DFT results

orthorhombic Ag2CuAl2 (No. 44) | EAM (force field) (remark: doubtful: it relaxed to a cell whose proportions differ from the given one's by over 8%) | G_VRH 36.59 GPa | polycrystalline Young's modulus (Hill) 99.44 GPa | Poisson's ratio (Voigt–Reuss–Hill average) 0.359 | aggregate compressional wave velocity V_P 4.888 km/s | polycrystalline transverse sound velocity 2.293 km/s | elastic Debye temperature θ_D 305.6 K
monoclinic Al5PNAsSb2 (No. 8) | SevenNet-0 (machine-learned potential) | G_VRH 23.92 GPa | polycrystalline Young's modulus (Hill) 64.26 GPa | highest Γ-point phonon frequency of the simulation cell 557.6 cm-1 | Poisson's ratio (Voigt–Reuss–Hill average) 0.343 | aggregate compressional wave velocity V_P 5.118 km/s | polycrystalline transverse sound velocity 2.500 km/s
KV2Br3Cl3 (Cm) | SevenNet-0 (machine-learned potential) | G_VRH 5.48 GPa | polycrystalline Young's modulus (Hill) 14.71 GPa | highest Γ-point phonon frequency of the simulation cell 259.4 cm-1 | mixing energy relative to KV2Cl6 and KV2Br6 in the P-31m structure -0.492 meV/atom | Poisson's ratio (Voigt–Reuss–Hill average) 0.342 | aggregate compressional wave velocity V_P 2.760 km/s
orthorhombic La2CeIn2 (No. 71) | PET-OMat-S (machine-learned potential) (remark: doubtful: it relaxed to a cell whose proportions differ from the given one's by over 8%) | G_VRH 17.45 GPa | polycrystalline Young's modulus (Hill) 45.23 GPa | highest Γ-point phonon frequency of the simulation cell 135.8 cm-1 | mixing energy relative to La3In2 and Ce3In2 in the Immm structure 32.98 meV/atom | Poisson's ratio (Voigt–Reuss–Hill average) 0.296 | aggregate compressional wave velocity V_P 3.034 km/s
monoclinic Cs2Li3I5 (No. 12) | MACE-MPA-0 (machine-learned potential) | G_VRH 5.69 GPa | polycrystalline Young's modulus (Hill) 14.45 GPa | Poisson's ratio (Voigt–Reuss–Hill average) 0.270
Ba2AuSe (Pmmn) | PET-OMat-S (machine-learned potential) | G_VRH 12.96 GPa | polycrystalline Young's modulus (Hill) 33.89 GPa | Poisson's ratio (Voigt–Reuss–Hill average) 0.307 | aggregate compressional wave velocity V_P 2.783 km/s | polycrystalline transverse sound velocity 1.468 km/s | elastic Debye temperature θ_D 145.3 K
NaZnAsO4 (I-4) | SevenNet-l3i5 (machine-learned potential) | G_VRH 16.54 GPa | polycrystalline Young's modulus (Hill) 43.23 GPa | elastic stiffness constant C11 66.10 GPa | elastic stiffness constant C12 30.78 GPa | elastic stiffness constant C13 31.84 GPa | elastic stiffness constant C33 35.46 GPa
orthorhombic Mg2Zn6SeS3Te4 (No. 42) | SevenNet-l3i5 (machine-learned potential) | G_VRH 19.74 GPa | polycrystalline Young's modulus (Hill) 52.38 GPa | highest Γ-point phonon frequency of the simulation cell 313.8 cm-1 | mixing energy relative to MgZn3Se2Te2 and MgZn3S2Te2 in the Pmm2 structure 5.269 meV/atom | Poisson's ratio (Voigt–Reuss–Hill average) 0.327 | aggregate compressional wave velocity V_P 4.137 km/s